First-principles data

Within DD-RSH-CAM, interstitial Si in AlSb (F-43m) (remark: a lower state may be missing; a further charge may be stable; this method missed its lab check) is found to have a highest stable charge of 2 e and a lowest stable charge of -2 e. Within r2SCAN+rVV10//rev-vdW-DF2, the reaction MoO2Br2* → MoO2Br* + Br* on Mo(110) precovered with 7.1 NH per nm² (1.12 nm² cell) (remark: the same calculation in rev-vdW-DF2 missed its lab check on clean surfaces' barriers; the layer rearranges into a higher form than its reference, and a lower one may exist; the layer has a lower arrangement that the search missed; the search may have missed a lower arrangement of the layer) is found to have an activation barrier from the adsorbed reactant of 0.58 eV.